* ordered Ga0.125Al0.875P in Pm, monoclinic, uniaxially strained by +2% along [010]: PBEsol lowest ω_opt(Γ) (< 0 if imaginary) 91.08 cm⁻¹, average high-frequency dielectric constant 8.680, isotropically averaged refractive index n(λ → ∞) 2.946
* RbVCl3 in P63/mmc, +0.75% biaxial strain in the (0001) plane: PBE lowest ω_opt(Γ) (< 0 if imaginary) 18.01 cm⁻¹
* tetragonal lanthanum dicarbide: PBEsol lowest ω_opt(Γ) (< 0 if imaginary) 289.2 cm⁻¹
* ordered InP0.5As0.5 in P-4m2, tetragonal: PET-OMAD-S (machine-learned potential) lowest ω_opt(Γ) (< 0 if imaginary) 58.50 cm⁻¹